Task: estimate the DD-RSH-CAM result for a substitutional Cr atom in diamond-cubic Ge (remark: an unsure finite-size correction; this method missed its lab check on levels).
Answer: zero-phonon transition energy for electron capture by the q = 0 defect 0.48 eV

Task: estimate the r²SCAN+rVV10 result for a loss peak (mostly the wag of NH2 bonded to two Si) in the infrared difference spectrum (after less before, reacting groups only, field normal to the surface, 20 cm-1 line width) of the step N-MoF5* + NH3 → N-MoF4(NH2)* + HF (earlier: MoF6 binds at N-H and loses F as HF; one surface proton had also moved) on β-Si3N4(0001) surface terminated with 6.0 NH2 and 6.0 NH per nm² (in-plane cell area of 1.5 nm²) (remark: such values missed their lab check in r2SCAN+rVV10; the product may have lower forms).
Answer: harmonic frequency 1259 cm-1

Q: What does HSE06 on r²SCAN geometries give for a Zn atom (bonded to 4 O; 3.06 Å from the defect) (the higher in coupling of 2 such) at an O vacancy holding one H (charge -1; as H on metal; the missing O was bonded to 2 Ga and 1 Zn; nearest metals Ga at 1.4 Å, Zn at 1.5 Å, Ga at 2.1 Å, Zn at 3.1 Å and Ga at 3.3 Å) in amorphous Ga-Zn oxide (Ga:Zn = 2:1) (remark: such values missed their lab check; a learned potential made the glass; metals trap two of the electrons, and in HSE06 such forms are almost never as stable as charge +1; the sign means little, as η is near 1)?
A: The nuclear quadrupole coupling constant C_Q of ⁶⁷Zn is 26.0 MHz.

Task: estimate the PBEsol ΔSCF on HSE06 geometries result for the mean line of the regular In atoms inside the In0.5Ga0.5As in a stack of Al2O3 on (110)-oriented In0.5Ga0.5As (remark: one small model of the interface; the alloy is an ordered stand-in).
Answer: In 3d binding energy measured from the In0.5Ga0.5As valence-band maximum minus that of gaseous InCl3 measured from the vacuum level -9.02 eV

Task: estimate the LAK on r²SCAN geometries result for a Zn atom (bonded to 4 O at 1.94 to 2.12 Å) in amorphous In-Ga-Zn-O (In:Ga:Zn = 4:2:3) (sample 2, generated by quenching, no defect introduced) (remark: such values missed their lab check; a learned potential made the glass).
Answer: nuclear quadrupole coupling constant C_Q of ⁶⁷Zn 30.6 MHz

Q: What does HSE06 hybrid DFT give for a complex of a F-for-O substitution and a W-for-Hf substitution in ordered Hf0.5Zr0.5O2 [Pc] (atomically ordered alloy, global-minimum geometry for each charge state q) (remark: not checked against measurements)?
A: The relaxation volume of the defect with charge 0 is 3.6 Å3.

Q: What does rev-vdW-DF2 give for SiH2F2* dissociation into SiHF2* and H* on the Si-terminated C49-TiSi2(021) surface (a < c < b)?
A: The Si-H bond length in the transition state (breaking bond) is 2.03 Å, the ν_imag of the transition state (magnitude, slab frozen) is 64 cm-1, the q_Bader(ads) at the TS is -0.74 e and the ZPE correction to the forward barrier is -0.08 eV.

Q: What does binary-encounter-Bethe (BEB) theory on Hartree-Fock orbitals with an ωB97M-V threshold give for gaseous RuS2 (name: ruthenium disulfide) (remark: not checked against measurements; its ionization threshold is unsure; Hartree-Fock's electronic state may differ from DFT's; a ground state's spin is unsure)?
A: The total electron impact ionisation cross-section at 70 eV is 11.6 Å², the total electron impact ionisation cross-section at 100 eV is 11.1 Å², the total electron impact ionisation cross-section at 200 eV is 8.62 Å², the total electron impact ionisation cross-section at 500 eV is 5.00 Å² and the total electron impact ionisation cross-section at 1000 eV is 3.02 Å².

Q: What does rev-vdW-DF2//r²SCAN+rVV10 give for the reaction O-H* + Hf(OMe)4 → O-Hf(OMe)3* + MeOH (first ligand exchange) on α-cristobalite SiO2(101) with 4.9 single silanols per nm² (1.63 nm² cell) (remark: not checked against measurements)?
A: The energy of adsorption before reaction, with negative values for bound states is -1.24 eV, the ΔE_rxn from the separated reactants to the separated products is -1.00 eV, the reaction energy from separated reactants to adsorbed products, before desorption is -1.79 eV and the ΔE_des of the gaseous product is 0.80 eV.

Q: What does r2SCAN meta-GGA give for a freestanding 0.43 nm thick membrane with (100) surface orientation, made of Mo3Si [Pm-3n] (3 atomic layers thick, Mo/Si-terminated on both sides, at 300 K, current parallel to the better-conducting in-plane <100> axis) (remark: not checked against measurements; magnetic here, unlike the bulk, perhaps spuriously)?
A: The width-normalized ballistic conductance at ΔE_F = -0.2 eV is 5.13 G₀/nm, the width-normalized ballistic conductance at ΔE_F = -0.1 eV is 5.00 G₀/nm, the width-normalized ballistic conductance at ΔE_F = +0.1 eV is 5.08 G₀/nm and the width-normalized ballistic conductance at ΔE_F = +0.2 eV is 5.10 G₀/nm.

Q: What does ωB97X-D3(BJ) give for an intermediate of the gas-phase ligand exchange Ni(acac)2 + AlH3 → NiH(acac) + AlH2(acac) (triplet, with both the old and the new bonds; acac: acetylacetonate)?
A: The internuclear distance R(Ni–Al) of the additional bond between the two reactant fragments is 2.69 Å, the Mayer bond order (MBO) of the additional Ni–Al bond linking the reactants is 0.24, the Hirshfeld charge of the first reactant fragment is 0.13 e and the sum of atomic spin populations over the first reactant is 1.93.

Q: What does LAK on r²SCAN geometries give for an O atom (bonded to 1 In and 3 Ga; 2.83 Å from the defect) at an O vacancy (charge +2; the missing O was bonded to 2 Ga and 1 Zn; nearest metals Zn at 2.0 Å, Ga at 2.2 Å, Ga at 2.3 Å, Ga at 2.5 Å and Ga at 3.3 Å) in amorphous In-Ga-Zn-O (In:Ga:Zn = 2:1:1) (remark: such values missed their lab check; a learned potential made the glass; the sign means little, as η is near 1)?
A: The ¹⁷O C_Q is -2.77 MHz.